a-SiO2 slab with 4.1 surface OH per nm², MoCl5 adsorbed on a full inhibitor layer of butyltrihydroxysilane (bound by Si(nBu)(OH)3 + H* → SiC4H11O2* + H2O; 2.8 per nm²), 1.45 nm² of surface per supercell
functional: transition-state theory on rev-vdW-DF2//r²SCAN+rVV10
remark: not checked against measurements; one patch of a glass that a learned potential made; the slab has a lower form; with estimated vibrations
Arrhenius activation energy of molecular desorption (400 °C): 0.91 eV
log10 of the rate constant of molecular desorption in s⁻¹ (250 °C): 8.7
log10 of the rate constant of molecular desorption in s⁻¹ (400 °C): 10.7
log10 of the rate constant of molecular desorption in s⁻¹ (550 °C): 11.9

pristine Ru(0001), H2 adsorbed, 1.01 nm² of surface per supercell
functional: transition-state theory on optB88-vdW//r²SCAN+rVV10
remark: not checked against measurements; the adsorbed molecule has a nearly broken bond
Arrhenius activation energy of molecular desorption (250 °C): 0.38 eV
log10 of the rate constant of molecular desorption in s⁻¹ (150 °C): 10.1
log10 of the rate constant of molecular desorption in s⁻¹ (250 °C): 11.0
log10 of the rate constant of molecular desorption in s⁻¹ (350 °C): 11.6
log10 of the rate constant of molecular desorption in s⁻¹ (450 °C): 12.0

amorphous Al2O3 with 7.2 OH per nm², MoO2Cl2 adsorbed on a full inhibitor layer of dichlorodimethylsilane (bound by SiMe2Cl2 + H* → SiC2H6Cl* + HCl; 3.6 per nm²), less one molecule per cell,, 1.11 nm² cell
functional: transition-state theory on ωB97M-V//r²SCAN+rVV10
remark: not checked against measurements; one patch of a glass that a learned potential made; the slab has a lower form; with estimated vibrations
Arrhenius activation energy of molecular desorption (400 °C): 0.54 eV
log10 of the rate constant of molecular desorption in s⁻¹ (250 °C): 11.2
log10 of the rate constant of molecular desorption in s⁻¹ (400 °C): 12.4
log10 of the rate constant of molecular desorption in s⁻¹ (550 °C): 13.1

pristine W(110), MoCl5 adsorbed on a full inhibitor layer of pyridine (bound by pyridine → C5H4N* + ½ H2; 4.7 per nm²), less one molecule per cell,, 1.48 nm² of surface per supercell
functional: transition-state theory on optB88-vdW//r²SCAN+rVV10
remark: not checked against measurements; the inhibitors move aside, over an unknown barrier; with estimated vibrations
Arrhenius activation energy of molecular desorption (400 °C): 4.05 eV
log10 of the rate constant of molecular desorption in s⁻¹ (250 °C): -20.4
log10 of the rate constant of molecular desorption in s⁻¹ (400 °C): -11.6
log10 of the rate constant of molecular desorption in s⁻¹ (550 °C): -6.1

a-Si3N4 with 4.3 NH2/nm² and 4.3 NH/nm², MoCl5 adsorbed on a full inhibitor layer of 1,2-ethanedithiol (bound by ethanedithiol + NH2* → C2H5S2* + NH3; 3.4 per nm²), less one molecule per cell,, 1.16 nm² of surface per supercell
functional: transition-state theory on r²SCAN+rVV10
remark: not checked against measurements; one patch of a glass that a learned potential made; the reference layer relaxed to a lower form; the slab has a lower form; with estimated vibrations
Arrhenius activation energy of molecular desorption (400 °C): 1.28 eV
log10 of the prefactor of molecular desorption in s⁻¹ (400 °C): 17.6
log10 of the rate constant of molecular desorption in s⁻¹ (250 °C): 5.3
log10 of the rate constant of molecular desorption in s⁻¹ (400 °C): 8.0
log10 of the rate constant of molecular desorption in s⁻¹ (550 °C): 9.8